[B3LYP-D4/C-PCM with 12 explicit outer waters] [Cr(C6H4O2)2(H2O)2]⁻ dissolved in water, octahedral, quartet, ligand bound by 4 phenolic O; ligand, in any protonation state: catecholate: mean bond length from Cr to the ligand's phenolic O = 1.973 Å, mean bond length from Cr to water = 2.045 Å, number of hydrogen bonds donated to the outer waters = 4, number of hydrogen bonds accepted from the outer waters = 7